LaNb<sub>2</sub>O<sub>6</sub> (110) [C2/m, no. 12], 3.7-Å-thick slab by PBEsol+DMFT -> max. long-lived d moment (PM state) 0.317 μB, maximum equal-time d-shell moment 1.425 μB
Ti3Co2Cu, (110) film, about 8 Å thick, with Ir for the outermost Co by DFT (LDA) -> net magnetization 0.00 μ_B/atom
PtTiNb<sub>2</sub>S<sub>8</sub> [P3m1, no. 156], point defect Pt<sub>S</sub><sup>×</sup> (site 5 of 8), 36-atom cell, chemical potentials of the pure elements by BEEF-vdW (remark: doubtful: it includes the strain energy of another functional's geometry) -> formation energy E<sub>f</sub> 2.00 eV
RhPtGe<sub>2</sub> (010) [Pmn2<sub>1</sub>, no. 31], 11.1-Å-thick slab by DFT-PBEsol -> surface energy γ 2.13 J/m^2
RuRh3Co2 [P3m1], (11-20) surface, 5.3 Å film by DFT-HSE06 -> net magnetization 1.60 μ_B/atom
LaAuZnAs2 [P3m1], Ga substituting for Zn, 1 in 9 by r²SCAN+D3(BJ)-ATM+SOC -> DOS within ~0.4 eV of E<sub>F</sub> 0.143 states/eV per atom
Cd<sub>2</sub>HgZn<sub>2</sub>Se<sub>5</sub> [R3m, no. 160] by DFT-HSE06 -> lattice parameter along the a axis 4.215 angstrom, lattice parameter c 52.05 angstrom, ρ 5.916 g cm⁻³, average nearest-neighbour interatomic distance 2.558 angstrom, smallest interatomic separation 2.461 angstrom
Sr<sub>2</sub>PdAl (11-20) [R3m, no. 160], 8.7-Å-thick slab by SG4 -> workfunction 2.85 eV
Ti<sub>3</sub>Ni<sub>4</sub> [R-3, no. 148], point defect Na<sub>Ni</sub> (14-fold site), 1 in every 16 substituted by DFT-r2SCAN -> lattice parameter along the a axis 11.21 angstrom, lattice parameter c 5.099 angstrom, ⟨d<sub>NN</sub>⟩ (dopant site, 14-fold coordination) 2.831 angstrom, change in average atomic volume 2.823 %
Zr2V3W [R-3m], neutral V-on-W antisite, 24-atom cell, from the pure elements by DFT-PBEsol -> formation energy E<sub>f</sub> 0.47 eV
MoCrAsP<sub>3</sub> [Cm, no. 8] by PET-OMat-S (machine-learned potential) -> isotropic aggregate V<sub>S</sub> 3.951 km/s, elastic Debye temperature θ<sub>D</sub> 534.8 K
LiBa<sub>2</sub>Sr<sub>2</sub>Bi<sub>3</sub>O<sub>12</sub> [Fmmm, no. 69] by DFT-r2SCAN (remark: doubtful: the cell and its end members may not have kept one structure) -> mixing energy relative to LiBa<sub>4</sub>Bi<sub>3</sub>O<sub>12</sub> and LiSr<sub>4</sub>Bi<sub>3</sub>O<sub>12</sub> in the Im-3m structure 1.288 meV/atom